At the PBE+D3(BJ) level, the point defect As_Te in TiMoS2Te2 in P-6m2 (site fraction 1/8) shows a substitution energy E_sub of 0.65 eV.
According to DFT (PBEsol), the point defect Hf_Ti (site 3 of 3) in Ti3VAl2C2 in P3m1 (site fraction 1/12) has a substitution energy E_sub of 0.36 eV.
At the PET-OMat-S (machine-learned potential) level, the point defect Mn_Si in Ge6SiC in P3m1 (site fraction 1/4) shows a substitution energy E_sub of 1.73 eV.
At the DFT (PBE) level, the point defect P_C in Ti5C2N3 in C2/m (site fraction 1/6) shows a substitution energy E_sub of 1.79 eV.
According to SevenNet-l3i5+D3(BJ) (machine-learned potential), the point defect Bi_Sn (site 2 of 2) in ordered Sn0.75Ge0.25O2 in Immm (site fraction 1/6) has a substitution energy E_sub of 2.69 eV.
At the DFT (r2SCAN) level, the point defect S_Cl in MgCl2 in P42/mnm (-1% (001) epitaxial strain, dopant fraction 1/16) (remark: doubtful: it includes the strain energy of another functional's geometry) shows a substitution energy E_sub of 2.74 eV.
At the DFT (PBEsol) level, the point defect Pd_Ag in MgAg2Al in Fm-3m (site fraction 1/16) (remark: doubtful: it includes the strain energy of another functional's geometry) shows a substitution energy E_sub of -1.45 eV.
According to SevenNet-l3i5+D3(BJ) (machine-learned potential), Bi substituting for Mo (next to 6 Se) in Mo2SSe3 in P3m1 (1 in 8) has a substitution energy E_sub of 3.90 eV.
According to WC, the point defect O_N (site 5 of 5) in Ta4W2CN5 in Pm (site fraction 1/10) (remark: doubtful: it includes the strain energy of another functional's geometry) has a substitution energy E_sub of -0.39 eV.
At the DFT (PBEsol) level, the point defect Ca_La in B1 LaP (site fraction 1/16) shows a substitution energy E_sub of 1.55 eV.
According to optB88-vdW, Cl substituting for O in LiNbO2 in P63/mmc (1 in 16) (remark: doubtful: it includes the strain energy of another functional's geometry) has a substitution energy E_sub of 5.38 eV.
According to DFT (LDA), the point defect N_S (next to 2 Zn) in MgCd2ZnS2O2 in Amm2 (site fraction 1/8) (remark: doubtful: it includes the strain energy of another functional's geometry) has a substitution energy E_sub of 3.33 eV.
According to DFT (PBE), the point defect Pd_Ru in RuNiAgAl2 in I4mm (site fraction 1/5) has a substitution energy E_sub of -1.12 eV.
According to PW91, the point defect Al_Ge in Ge2As2Te5 in P-3m1 (site fraction 1/8) (remark: doubtful: it includes the strain energy of another functional's geometry) has a substitution energy E_sub of -0.32 eV.
According to SevenNet-0 (machine-learned potential), the point defect F_O in rutile RuO2 (site fraction 1/16) has a substitution energy E_sub of -0.67 eV.
According to SevenNet-0 (machine-learned potential), the point defect In_Zn (site 2 of 2) in MgCdZn2S4 in R3m (site fraction 1/8) has a substitution energy E_sub of 0.41 eV.
According to DFT (PBEsol), the point defect Sc_Ti (15-fold site) in Ti7Nb3Si6 in P-62m (site fraction 1/14) has a substitution energy E_sub of -0.06 eV.
At the DFT (PBE) level, the point defect Ni_Cu in Zr5CuPb3 in P63/mcm (site fraction 1/4) shows a substitution energy E_sub of -0.29 eV.
At the MACE-MPA-0 (machine-learned potential) level, the point defect In_Cd (site 4 of 4) in MgCd4ZnTe6 in Cm (site fraction 1/12) shows a substitution energy E_sub of 0.66 eV.
At the DFT (PBEsol) level, Cr substituting for Mn (site 1 of 2) in Mn3O4 in I41/amd (1 in 12) shows a substitution energy E_sub of 0.63 eV.
At the DFT (r2SCAN) level, the point defect Ag_Mg in C15 Mg2La (site fraction 1/16) shows a substitution energy E_sub of -0.20 eV.
According to r2SCAN+rVV10, the point defect Cl_O in Ba2OI2 in Ibam (site fraction 1/10) (remark: doubtful: it includes the strain energy of another functional's geometry) has a substitution energy E_sub of 2.21 eV.
At the DFT (LDA) level, the point defect N_O in rocksalt SrO in Fm-3m (site fraction 1/16) shows a substitution energy E_sub of 5.74 eV.
At the PW91 level, the point defect Cu_Ag in Ag in Fm-3m (site fraction 1/27) (remark: doubtful: it includes the strain energy of another functional's geometry) shows a substitution energy E_sub of 0.36 eV.